Simulation summary

wurtzite gallium nitride, interstitial Pd (Pdᵢ)
functional: r2SCAN with HSE06 band edges
remark: a lower state may be missing; a further charge may be stable; a charge may not be stable
most positive stable charge state: 3 e

normal spinel magnesium aluminate, Be substitutional on Al (BeAl)
functional: DFT-HSE06
remark: a lower state may be missing; a further charge may be stable; not checked against measurements
most positive stable charge state: 1 e
minimum stable charge state: -1 e

m-zirconium dioxide, W substitutional on Zr (WZr)
functional: DD-RSH-CAM
most positive stable charge state: 2 e

h-boron nitride in P6₃/mmc, Bi substitutional on B (BiB)
functional: DFT-HSE06
most positive stable charge state: 1 e
minimum stable charge state: -2 e